{"compound": "diamond cubic Si", "system": "(C_Si + H_i) complex, net magnetization 0 μB (q = +1), 1 μB (q = 0)", "method": "HISS", "remark": "other motions may carry the capture; such barriers missed their lab check, and real ones can be far lower", "Marcus activation energy for electron capture by the defect in charge state +1 [eV]": 2.12}
{"compound": "monoclinic HfO2", "system": "vanadium dopant on a hafnium site, net magnetization 1 μB (q = 0), 2 μB (q = -1)", "method": "HSE06", "remark": "the host also self-traps holes; such barriers missed their lab check, and real ones can be far lower", "nonradiative hole capture barrier in the Marcus approximation, charge state -1 before capture [eV]": 0.40}